Simulation summary

CuLaSi in No. 194 by PBEsol => modulus of rigidity 46 GPa, Young's modulus E 117 GPa
BaIr2Sn2 in No. 129 by r²SCAN+rVV10 => modulus of rigidity 38 GPa, Young's modulus E 101 GPa